Simulation summary

NbN/BAs (110) interface by r²SCAN -> interfacial energy 1.76 J m-2
Yb/InGaP₂ (001) interface by r²SCAN -> interfacial energy -2.68 J m-2
Hf3Rh5 on In2AsP(001) by r²SCAN -> interfacial energy 0.61 J m-2
Zr5Pb3 on 4H-SiC(0001) by r²SCAN -> interfacial energy 0.96 J m-2
ZrFe₂/3C-SiC (100) interface by r²SCAN -> interfacial energy 1.94 J m-2
Hf₅Sn₃/Ga₂AsSb (110) interface by r²SCAN -> interfacial energy 0.32 J m-2
ZrIr2 on AlGaN2(10-10) by r²SCAN -> interfacial energy 1.01 J m-2
Ga/F-terminated diamond (100) interface by r²SCAN -> interfacial energy -3.35 J m-2